Task: estimate the PBE0-D3(BJ)//ωB97X-D3(BJ) result for dissociative electron capture by gaseous AsH2(SiH3) to form the AsH2⁻ anion and neutral SiH3 (remark: not checked against measurements).
Answer: minimum energy thermochemically required for the reaction at 0 K 1.56 eV

Task: estimate the B2GP-PLYP-D3(BJ)//ωB97X-D3(BJ) result for the gas-phase dissociation PtMe(cod) → PtMe + cod (cod: 1,5-cyclooctadiene) (remark: not checked against measurements).
Answer: dissociation energy at 0 K 2.38 eV

Task: estimate the HSE06 result for an In atom (bonded to 6 O at 2.15 to 2.33 Å; 1.0 Å into the bixbyite In2O3 from the interface) in a stack of amorphous Al2O3 on bixbyite In2O3(001) (remark: one small model of the interface).
Answer: In IAO charge (ground state) 1.27 e

Q: What does r2SCAN ΔSCF give for a Si atom (bonded to 4 O at 1.61 to 1.63 Å; 3.5 Å into the amorphous SiO2 from the electrode's outer plane) in a stack of amorphous HfO2 and amorphous SiO2 between TiN(001) electrodes with 1.7 more O per nm² (remark: atoms' shifts narrowly missed their lab check; one small model of the interface; the oxide's binding energies are probably too high)?
A: The Si 2p binding energy relative to the Fermi level, calibrated to one measured line is 102.93 eV.

Q: What does r2SCAN + Kubo-Greenwood on PBEsol geometries give for randomly placed Mo vacancies in Mo5Si3 (I4/mcm) (6.2 per 100 lattice sites, or 10% of the Mo sites, atoms at rest, averaged over directions) (remark: not checked against measurements)?
A: The residual electrical resistivity is 149 μΩ·cm and the ratio of residual resistivity ρ0 to defect content is 24 μΩ cm per % of sites.

Q: What does r2SCAN give for titanium-site phosphorus in Pb2ZrTiO6 (lead zirconate titanate 50/50) (R3m)?
A: The net atomic charge of P from Bader analysis, defect charge state +1 is 3.64 e and the net atomic charge of P from Bader analysis, defect charge state -1 is 2.67 e.

Task: estimate the ωB97M-V//ωB97X-D3(BJ) result for gaseous InMe2Cl (name: chlorodimethylindium).
Answer: r_rms (added-electron orbital, anion at its optimized geometry) 2.2 Å

Task: estimate the PBE0-D3(BJ)/SMD//B3LYP-D4 result for the Si-O hydrolysis step in acidic wet etching of low-k OSG (modeled by the Si(OSiH3)(CH3)2-OSiH3 cluster) with aqueous H3O⁺ (3 additional explicit H₂O, etchant at 1 mol L⁻¹, associative reaction path) (remark: this method missed its lab check; probably too high, as the hydronium must stay beside the bond).
Answer: Gibbs energy of activation at 25 °C taken as the largest increase from the reactants or any preceding minimum 90.5 kJ/mol and per-bond log10 TST rate (rate in s⁻¹) for 1 M etchant at T = 25 °C -3.1

Q: What does r2SCAN give for C on Al's site in alpha-Al2O3 (R-3c) (remark: this charge state isn't settled)?
A: The C local moment for q = 0 (PAW sphere) is 0.51 μ_B, the C local moment for q = -2 (PAW sphere) is 0.18 μ_B and the C local moment for q = -4 (PAW sphere) is 0.33 μ_B.

Task: estimate the ωB97M-V without VV10//ωB97X-D3(BJ) result for gaseous GaMe2(SiH3) (name: dimethyl(silyl)gallium) (remark: not checked against measurements).
Answer: α_iso (static, electronic) 13.3 Å3

Task: estimate the rev-vdW-DF2 result for substitutional O at the Si site 1.4 Å below the Si-terminated (011) surface of MnP-type RhSi (b < a < c setting, O relaxes off-site).
Answer: Δz of O from the topmost clean-surface atoms (positive outward) -0.03 Å, off-center displacement of O 1.40 Å, nearest O–Si separation 1.70 Å, O Bader charge -1.24 e and maximal displacement magnitude among host atoms 0.91 Å

Task: estimate the r2SCAN+rVV10 result for the reaction O-H* + HfCp(OMe)3 → O-Hf(C5H5)(OMe)2* + MeOH (HfCp(OMe)3 = (cyclopentadienyl)trimethoxohafnium) on amorphous HfO2 with 6.7 OH per nm² (1.19 nm² cell) (remark: this method missed its lab check on barriers; one patch of a glass that a learned potential made).
Answer: transition-state energy relative to the adsorbed state 0.91 eV and TS energy relative to separated reactants -2.00 eV

Task: estimate the ωB97M-V//ωB97X-D3(BJ) result for the gas-phase ligand exchange Ir(acac)(CO)2 + AlH(CH3)2 → IrH(CO)2 + Al(acac)(CH3)2 (acac: acetylacetonate) (remark: not checked against measurements).
Answer: ΔH_rxn at 298 K -74.0 kJ/mol, molar Gibbs energy change on reaction at 100 °C and a pressure of 1 bar -79.8 kJ/mol, molar Gibbs energy change on reaction at 200 °C and a pressure of 1 bar -82.0 kJ/mol, molar Gibbs energy change on reaction at 300 °C and a pressure of 1 bar -84.3 kJ/mol and molar Gibbs energy change on reaction at 400 °C and a pressure of 1 bar -86.8 kJ/mol

Task: estimate the transition-state theory on rev-vdW-DF2//r2SCAN+rVV10 result for the reaction O-[C3H9Si]* + CoCp2 → O-Co(C5H5)* + [C3H9Si]C5H5 (CoCp2 = bis(cyclopentadienyl)cobalt) at a full inhibitor layer of (dimethylamino)trimethylsilane (bound by SiMe3(NMe2) + H* → SiC3H9* + C2H7N; 2.8 per nm²) on amorphous SiO2 surface bearing 4.1 OH groups per nm² (A = 1.45 nm², P = 10 Pa) (remark: not checked against measurements; from a constrained structure, not a true saddle; one patch of a glass that a learned potential made; the slab has a lower form; with estimated vibrations).
Answer: log10(k/s⁻¹) from the adsorbed state at 250 °C -22.5

Q: What does RPBE give for the antiphase boundary on (0 0 1) with displacement vector 1/2[1 -1 0] in L12 Al3Li (remark: not checked against measurements)?
A: The APB formation energy per unit area is 0.079 J/m².

Q: What does HSE06 give for a vacant silicon site in Si2N2O (disilicon dinitride oxide) (Cmc21) (charge +1, spin 1/2, about C1 symmetry, nucleus: N with 2 N at 1.29 to 1.31 Å, part of the defect, 2.8 Å from the atom with the most spin) (remark: the state is in doubt)?
A: The ¹⁴N isotropic hyperfine coupling constant is 0.96 MHz, the dipolar hyperfine coupling T of ¹⁴N (A∥ = A_iso + 2T) is 0.22 MHz, the ¹⁴N NQCC is -6.81 MHz, the EFG asymmetry (Vxx − Vyy)/Vzz is 0.33 and the integrated spin magnetization in the atom's Voronoi volume is 0.002 electrons.

Task: estimate the DLPNO-CCSD(T)/CBS//B3LYP-D4 plus ωB97M-V/SMD solvation result for the aqueous cleavage of the Si-N bond of SiH2(NH2)-NHSiH3 (a cluster model of hydrogen-rich nitride or polysilazane) by F⁻ (3 additional explicit H₂O, etchant at 1 mol L⁻¹, associative reaction path) (remark: this method missed its lab check; ωB97M-V's Si-N barriers are far below those from measured etch rates).
Answer: Gibbs energy of activation at 25 °C taken as the largest increase from the reactants or any preceding minimum 75.7 kJ/mol and per-bond log10 TST rate (rate in s⁻¹) for 1 M etchant at T = 25 °C -0.5

Q: What does r2SCAN+rVV10//rev-vdW-DF2 give for a layer of (CH3)3CN adsorbed on the silicon-terminated (10-11) face of hexagonal-phase MoSi2 (surface cell area 1.07 nm²) (remark: not checked against measurements)?
A: The E_f/adsorbate (mean) at 0.9 per nm², gas references CH4, NH3 and H2 is 2.06 eV, the E_f/adsorbate (mean) at 1.9 per nm², gas references CH4, NH3 and H2 is 2.08 eV, the E_f/adsorbate (mean) at 2.8 per nm², gas references CH4, NH3 and H2 is 2.22 eV and the E_f/adsorbate (mean) at 3.7 per nm², gas references CH4, NH3 and H2 is 2.42 eV.

Q: What does PBEsol give for AlB2-type hafnium diboride (P6/mmm) (at the r2SCAN equilibrium geometry)?
A: The average Fermi velocity is 9.82 ×10⁵ m/s.

Task: estimate the rev-vdW-DF2 result for the surface reaction Si(CH3)2(OC(CH3)(CHC(CH3)(O)))(ads) → Si(CH3)(OC(CH3)(CHC(CH3)(O)))(ads) + CH3(ads) on Co(0001).
Answer: transition-state Si–C bond length for the bond being broken 2.25 Å, TS imaginary mode frequency with a frozen slab (absolute value) 117 cm^-1, net charge on the adsorbate at the saddle point (Bader partitioning) -0.60 e and ZPE correction to the forward barrier -0.06 eV

Task: estimate the rev-vdW-DF2 result for the Ti(CH3)Cl2* → TiCl2* + CH3* reaction on aluminum-terminated γ-TiAl(110) (remark: the saddle has no imaginary mode on a rigid slab; the saddle is mainly another motion than the bond's breaking).
Answer: transition-state Ti–C bond length for the bond being broken 3.97 Å, net charge on the adsorbate at the saddle point (Bader partitioning) -1.26 e and ZPE correction to the forward barrier -0.02 eV

Task: estimate the LC-ωPBE-D3(BJ)/SMD//B3LYP-D4 result for the aqueous cleavage of the Si-O bond of Si(NHSiH3)2(OH)-OSiH3 (a cluster model of silicon oxynitride) by F⁻ (3 further explicit waters, etchant at 1 mol/L, associative path) (remark: this method missed its lab check).
Answer: ΔG(separated reactants → reactant complex) at 25 °C 30.4 kJ/mol, Gibbs free energy of the first transition state (Si-F bond formation) relative to the separated reactants at 25 °C 48.8 kJ/mol, relative Gibbs energy of the intermediate adduct (25 °C, separated reactants taken as zero) 30.1 kJ/mol, Gibbs energy at 25 °C of the second transition state, where the silicon–oxygen bond breaks, referenced to infinitely separated reactants 81.0 kJ/mol and relative Gibbs energy of the post-reaction complex (25 °C, separated reactants as zero) 45.8 kJ/mol

Task: estimate the r2SCAN-D4 on a saddle from the learned potential OrbMol-v2 result for the gas-phase ligand exchange IrCp(CO)2 + AlCl3 → IrCl(CO)2 + AlCpCl2 (remark: not checked against measurements; DFT didn't confirm this saddle).
Answer: electronic energy of the transition structure in step 1 of the 2-step singlet mechanism referenced to the isolated reactants 27.4 kJ/mol

Q: What does LAK with a full core hole on r2SCAN geometries give for an O atom (neighbours Ga at 1.83 Å (which has 4 O), Zn at 1.87 Å (4 O), In at 2.18 Å (6 O)) in am-InGaZnO4 (quenched, defect-free, sample ID 2, 1 eV broadening applied, energy calibrant: measured ZnO peak) (remark: not checked against measurements; a learned potential made the glass)?
A: The absolute height of the 1st of 4 peaks in the oxygen K-edge absorption spectrum is 0.78 Mb, the σ_abs at O K-edge peak 2 of 4 is 0.98 Mb, the O K-edge XANES peak cross-section (peak 3 of 4) is 0.42 Mb and the O K-edge absorption cross section at the 4th of 4 peaks is 0.40 Mb.